DFT results

## monoclinic hafnium dioxide, carbon-lanthanum pair (CO–LaHf), charge 0, spin 1/2, on the O site with 4 Hf at a mean 2.20 Å, about C1 symmetry, nucleus: Hf with 6 O at 2.02 to 2.21 Å and 1 C at 2.49 Å, 2.49 Å from the atom with the most spin
DD-PBE0 on HSE06 geometries results
remark: the isotropic part lacks core polarization
isotropic ¹⁷⁷Hf hyperfine coupling a: 79.8 MHz
axial ¹⁷⁷Hf hyperfine coupling b (A∥ = a + 2b): 12.0 MHz